When InGaO3 (R-3) (+1% biaxial strain in the (0001) plane, other dimensions held) is calculated with HSE06@PBE, the computed band gap is 3.09 eV. As measured, unstrained InGaO3 (β-Ga2O3 type, C2/m) has a band gap of 3.3 eV (approximate). When SnK2O2 (Immm) is calculated with MACE-MPA-0 (machine-learned potential) (remark: without LO-TO splitting), the top optical phonon is 312 cm-1.